Computed values

compound	space group	case	theory	remark	result	measured
Ta2TiSiC4(11-20) slab	No. 156	film thickness 6.5 Å	HSE06	-	calculated energy band gap 0.00 eV	-
RuCo2PtAl4	No. 166	-	MACE-MPA-0 (machine-learned potential)	-	elastic stiffness c44 72.15 GPa; VRH Poisson's ratio 0.309; longitudinal sound velocity vl (polycrystalline) 5.905 km/s; speed of sound (shear waves, polycrystal) 3.103 km/s; Debye temperature ΘD from the average sound velocity 440.9 K	-
BaNb4O6	No. 123	substitutional Sr impurity at the Ba site, 1 in every 4 substituted	LDA	doubtful: it includes the strain energy of another functional's geometry	ΔE_sub 0.34 eV	-
ordered Ga0.25Al0.75As	No. 156	neutral vacancy on the As sublattice (site 4 of 8), supercell size: 64 atoms	B3PW91	-	calculated widest band gap in the vicinity of the Fermi level 0.463 eV; calculated E_gap (HOMO-LUMO) 0.000 eV	undoped Ga0.25Al0.75As (alloy, F-43m): band gap = 2.0 eV (300 K, indirect, Schottky barrier photoresponse)
Ba5Pd2Sn	No. 69	neutral H at an interstitial site, supercell size: 32 atoms	HSEsol	-	largest local spin magnetic moment μ_spin 0.022 Bohr magnetons	-
Y2PdGa7	No. 99	-	r2SCAN	-	cell length a 4.177 Å; lattice constant c 10.77 Å	-
ordered W0.625Mo0.375(110) slab	No. 123	film thickness 4.4 Å	HSE06	doubtful	density of states within about 0.2 eV of the Fermi energy 0.574 states/eV per atom	-
SnSeTe	No. 62	substitutional Sb impurity at the Sn site, 1 in every 8 substituted	r2SCAN	-	cell length a 16.32 Å; b 4.124 Å; lattice constant c 5.970 Å; mean dopant–neighbour distance over the 6 closest atoms 2.956 Å; ΔV_atom/V_atom -1.425 %	-
CrMnPd6	No. 123	substitutional Fe impurity at the Cr site, 1 in every 4 substituted	PBEsol	-	density of states within about 0.4 eV of the Fermi energy 1.106 states/eV per atom; degree of spin polarisation around EF 31.41 %; total magnetization of the cell 28.71 Bohr magnetons; largest local spin magnetic moment μ_spin 3.907 Bohr magnetons	-
Sr2MgZn	R3m	Sn substituting for Mg, 1 in 7	rVV10	doubtful: it includes the strain energy of another functional's geometry	ΔE_sub -1.11 eV	-
LaCN2F	P21/m	-	HSE06	-	calculated smallest direct gap 4.490 eV	-
W4Mo2C3(010) slab	No. 8	film thickness 4.5 Å	PBEsol	-	γ_surf 3.50 J/m2	-
GaAl7P8	P3m1	neutral Li interstitial, 48-atom cell, from the pure elements	r2SCAN+D3(BJ)-ATM	-	E_form 0.70 eV	-
ordered In0.5Al0.5P	No. 122	substitutional Zn impurity at the In site, 1 in every 8 substituted	r2SCAN	-	cell length a 5.644 Å; lattice constant c 11.32 Å; mean dopant–neighbour distance over the 4 closest atoms 2.405 Å; ΔV_atom/V_atom -1.429 %	-
Sc4IrPd3	No. 123	-	HSE12s	-	density of states within about 0.4 eV of the Fermi energy 0.460 states/eV per atom	-
ordered InAs0.25Sb0.75	No. 2	substitutional P impurity at the As site, 1 in every 4 substituted	PBEsol	-	ΔE_sub 0.11 eV	-
BeZnTe2	P3m1	(11-20) surface, 4.1 Å film	PBEsol+D3(BJ)	-	ionization potential 5.83 eV	-
IrRhNi2Al4	-	(11-20) film, about 8 Å thick ({110} on the underlying cubic axes), with Ga for the outermost Al	PBEsol	-	density of states within about 0.2 eV of the Fermi energy 0.433 states/eV per atom	-
SrAuAs	P63/mmc	(11-20) surface, 6.7 Å film	HISS	-	electron affinity (EA) 3.84 eV	-
HfPt3Se6Te2	No. 156	-	rev-vdW-DF2	-	density of states within about 0.4 eV of the Fermi energy 0.284 states/eV per atom	-
Li2MgIrO4	No. 10	-	optB88-vdW	-	density of states within about 0.4 eV of the Fermi energy 0.503 states/eV per atom; degree of spin polarisation around EF -5.73 %; largest local spin magnetic moment μ_spin 0.110 Bohr magnetons	-
TiNbCN	C2/m	(100) surface, 8.7 Å film	HSE06	-	density of states within about 0.2 eV of the Fermi energy 0.310 states/eV per atom	-
La2RhPtZn4	No. 38	neutral vacancy on the La sublattice (13-fold site), supercell size: 32 atoms	vdW-DF2	-	density of states within about 0.4 eV of the Fermi energy 0.497 states/eV per atom	-
Mo2Zn(10-10) slab	No. 164	film thickness 7.7 Å	PBEsol	-	density of states within about 0.2 eV of the Fermi energy 0.884 states/eV per atom	-
Ru4Ir4Ni	I4/mmm	-	PBEsol	-	density of states within about 0.2 eV of the Fermi energy 0.866 states/eV per atom	-
ZnTa2O6	P42/mnm	Na substituting for Ta, 1 in 8	r2SCAN	-	total magnetization of the cell 4 Bohr magnetons; largest local spin magnetic moment μ_spin 0.952 Bohr magnetons	-
Sc4IrCoNi2(11-20) slab	No. 166	film thickness 4.4 Å	r2SCAN	-	density of states within about 0.2 eV of the Fermi energy 0.762 states/eV per atom	-
CsK2At3(10-10) slab	No. 164	film thickness 13.5 Å	PBEsol	-	electron affinity (EA) 2.27 eV	-
CaVO3	-	slab cut parallel to the (100) plane, thickness: approx. 8 Å	PBEsol	-	E_vac − EF 3.74 eV	-
ZnAl4As4Se	R3m	-	HSE06	-	calculated smallest direct gap 2.442 eV; direction-averaged hole mass mh (harmonic mean) 0.330 m_0	-
Al5NP4	No. 82	neutral vacancy on the P sublattice, supercell size: 30 atoms	r2SCAN	-	total magnetization of the cell 1 Bohr magnetons; largest local spin magnetic moment μ_spin 0.062 Bohr magnetons	-
LaYO2	R-3m	(10-10) surface, 11.0 Å film	r2SCAN	-	E_vac − EF 2.63 eV	-